compound, space group, system, functional, remark, result
monoclinic ordered In₀.₂₅Ga₀.₅Al₀.₂₅Sb, C2, "Cd_In defect, substituted fraction x = 1/6", r2SCAN meta-GGA, -, theoretical max. energy gap near EF 0.352 eV; theoretical energy of the lowest unoccupied state relative to the highest occupied state 0.000 eV
orthorhombic V₁₁Mo, Immm, "(001) face, 19.0-Å-thick slab", r2SCAN meta-GGA, -, theoretical Eg 0.00 eV
ZrNiIr, Imma, -, r2SCAN meta-GGA, doubtful: the cell and its end members may not have kept one structure, mixing energy relative to ZrNi₂ and ZrIr₂ in the Fd3̄m structure -105.6 meV atom⁻¹
tetragonal CsLiMnTe₂, I4̄m2, -, sX-LDA, not the ground state, theoretical max. energy gap near EF 2.359 eV; theoretical energy of the lowest unoccupied state relative to the highest occupied state 2.359 eV; highest spin moment of any atom 4.705 Bohr magnetons
cubic HfPd₃, Pm3̄m, "neutral V_Pd defect, cell size N_atoms = 32", r2SCAN meta-GGA, -, average nearest-neighbor outward relaxation at the defect site -0.033 Å; largest host-atom relaxation distance 0.055 Å
trigonal HfNiCuIn, P3̄m1, "Nb_Hf defect, substituted fraction x = 1/8", r2SCAN meta-GGA, -, unit-cell parameter a 4.310 Å; c lattice constant 7.930 Å; mean distance between the dopant and its 14 nearest neighbours 2.921 Å; relative variation of the volume per atom -0.658 %
rhombohedral InAlSe₃, R3m, "nanosheet, layer count 2", DFT-LDA, -, energy of cleavage 0.28 J/m2
orthorhombic ordered CdS₀.₁₂₅Se₀.₂₅Te₀.₆₂₅, Pmm2, -, revTPSS, -, theoretical max. energy gap near EF 0.545 eV; theoretical energy of the lowest unoccupied state relative to the highest occupied state 0.545 eV